Calculated properties

Crystal  Space group  Case  Functional  Remark  Result
orthorhombic WTiC  Pna2₁  biaxial ε_∥ = -0.75%, (001) plane  DFT-PBE  -  distance from W to its farthest first-shell neighbor 2.121 Å; relative change in the (001) interplanar spacing 0.580 %
tetragonal Fe₉Co₃O₁₆  P4̄m2  -  PBE+U  -  a-axis lattice constant 6.021 Å; cell parameter along the c axis 8.573 Å
monoclinic YSc₂Ga₃N₆  Cm  -  DFT-PBE  doubtful: it includes the strain energy of another functional's geometry  formation energy from the elements -0.85 eV per atom
rhombohedral Pb₃ZnS₄  R3̄m  -  PBE+D3(BJ)  -  c11 71.12 GPa; c12 69.56 GPa; c13 49.85 GPa; c33 99.12 GPa; c44 32.51 GPa
Al2B2N3P  P3m1  -  PBE+D3(BJ)  -  average DOS within approximately ±0.2 eV of the Fermi level 0.069 states/eV per atom
trigonal Cu₂ZnSnO₄  P3̄m1  -  MACE-MPA-0 (machine-learned potential)  -  cell volume per atom 13.7 Å3/atom
orthorhombic CoHf₂O₅  Cmcm  -  DFT-r2SCAN  -  maximum spin magnetic moment on a single atom 2.700 μB
orthorhombic Sr₃ZrTi₂O₉  Cmmm  biaxial ε_∥ = -1.5%, (001) plane  DFT (LDA)  -  cell volume per atom 12.0 Å3/atom